## α-quartz SiO2(0001) carrying 9.7 geminal silanols per nm² of surface, reaction O-H* + SiH3(NiPr2) → O-SiH3* + HNiPr2 (first ligand exchange), slab model with a 1.44 nm² lateral cell
RPBE//r2SCAN+rVV10 results
remark: not checked against measurements
adsorption energy before reaction (negative if bound): 0.38 eV
reaction energy (from the separated reactants to the separated products): -0.48 eV
reaction energy (from the separated reactants to the adsorbed products, before desorption): 0.33 eV
desorption energy of the gaseous product: -0.81 eV

## amorphous phase of GeSe2, reaction Ge-Se + HCl → Ge-Cl + H-Se of one molecule with one Ge-Se bond, attack at the Ge of one GeSe4 unit, 2.35 Å bond taken as typical, leaving Se shared by 2 Ge with a bridging angle of 107°
transition-state theory on r2SCAN+rVV10 results
remark: not checked against measurements; a learned potential made the glass; the highest of 2 saddles; no tunnelling or back reaction
log10 of the prefactor in s⁻¹ (including the zero-point term, 900 °C): 13.0